Computed values

crystal, system, theory, remark, Gibbs energy of activation at 25 °C taken as the largest increase from the reactants or any preceding minimum [kJ/mol]
Si–C cleavage reaction of Si(OH)3-CH2CH2SiH3 (a cluster modeling SiC or SiCO) with HF in water, "3 further explicit waters, etchant at 1 mol/L, an alternative to the lowest path found, associative path", r2SCAN-D4/SMD//B3LYP-D4, this method missed its lab check, 150.1
"aqueous cleavage of the Zn-O bond of Zn(OH)(H2O)2-OIn(OH)2(H2O) (a cluster model of an oxide of In, Ga, Zn or Sn, such as IGZO or ITO) by oxalic acid", "3 further explicit waters, etchant at 1 mol/L, an alternative to the lowest path found, a path on which the metal first binds the new group", PBE0-D3(BJ)/SMD//B3LYP-D4, "this method missed its lab check; the vibrations don't confirm a saddle; the metal has fewer neighbors than in many solids, so may react far more easily than its film; the metal may hold too few waters; ωB97M-V's barriers on metals are below measured ones; forms with a further bridge, which can be much lower, were left out", 38.3